DFT results

We ran harmonic transition-state theory on optB88-vdW//rev-vdW-DF2 on the reaction HfNBr3* → HfNBr2* + Br* on Hf/N-terminated HfN(100) (remark: the same calculation in rev-vdW-DF2 missed its lab check on barriers) and found that its base-10 logarithm of the forward reaction rate constant in s⁻¹ at 200 °C is 7.8, its base-10 logarithm of the forward reaction rate constant in s⁻¹ at 300 °C is 8.7, its base-10 logarithm of the forward reaction rate constant in s⁻¹ at 400 °C is 9.3 and its log10 k<sub>b</sub> (s⁻¹ per site, unit coverages) at 300 °C is 10.6.
When an ordered monolayer of the alkene C14H25F3 (Ge-H* + R-CH=CH2 → Ge-CH2CH2R*, R = 12,12,12-trifluorododecyl) on Ge(100)-(2×1):H with one H per dimer Ge (grafting density 3.13 molecules/nm², 2 per simulation cell) is calculated with rev-vdW-DF2, the count of tail torsion angles in the gauche state is 0 per cell, the mean molecule–substrate bond count is 1 per molecule and the mean C_ads–Ge_surf bond length is 2.00 Å.
We ran r²SCAN on an O atom (bonded to 3 Ga; 3.10 Å from the defect) at interstitial H (charge -1; as H on metal; nearest metals Ga at 1.5 Å, Ga at 2.4 Å, Ga at 3.1 Å, Ga at 3.2 Å and Ga at 3.3 Å) in amorphous Ga<sub>2</sub>O<sub>3</sub> (a-Ga<sub>2</sub>O<sub>3</sub>) (remark: such values missed their lab check; a learned potential made the glass; usually not the lowest form at this charge) and found that its ¹⁷O quadrupole coupling C_Q (eQV_zz/h) is 5.56 MHz and its quadrupolar asymmetry parameter η<sub>Q</sub> is 0.61.
When one He atom in non-crystalline La<sub>2</sub>Si<sub>2</sub>O<sub>7</sub> (lowest-energy interstitial site of one cell, centre 2.96 Å from the nearest pristine host atom, shortest contact with the host He···La 2.96 Å, static configuration) is calculated with r²SCAN+rVV10 (remark: a learned potential made the glass), the highest harmonic frequency from the guest-only partial Hessian is 140 cm^-1, the 2nd highest harmonic normal-mode frequency of the gas species with the glass network fixed is 120 cm^-1 and the harmonic wavenumber ν̃ of the 3rd highest guest mode in a rigid glass matrix is 70 cm^-1.